DFT (PBEsol) predicts that the Sr-Pt-Al compound SrPtAl2 in R3m, no. 160 has a volume of 23.0 Å3/atom.
rMS-RPBEl predicts that the Ta-W-Ir compound TaWIr6 in P-6m2, no. 187 has a volume of 14.5 Å3/atom.